Computed values

crystal  space group  case  theory  magnetic moment of Ca (at the transition state) [μB]  relaxation volume (at the transition state) [Å³]  shortest Ca-Ni distance (at the transition state) [Å]  shortest Ca-Al distance (at the transition state) [Å]
Ni₂Al₃  No. 164  vacancy-mediated migration of Ca, on Ni's site, paired with a vacancy of Ni  r2SCAN  0  16.7  2.49  2.96